Simulation summary

The etch step (*O)3Si(OH) + H2O(g) + H2O(g) → (*O)2Si(OH)2 + *OH + H2O(g) (H2O breaking the Si-O back bond, with a second H2O as the proton's relay) on α-cristobalite SiO2(101) with 4.9 NH2 per nm² (simulation box with 1.63 nm² in-plane area) was studied in HSE06-D3(BJ)//r2SCAN+rVV10 with a CCSD(T) cluster correction (remark: r2SCAN+rVV10 missed its lab check on barriers; a lower path may exist; the surface is metastable, as it has a lower form), where its activation barrier relative to the adsorbed reactants equals 1.94 eV, its E(TS) − E(separated reactants) equals 0.85 eV and its backward barrier from the surface-bound products equals 0.58 eV.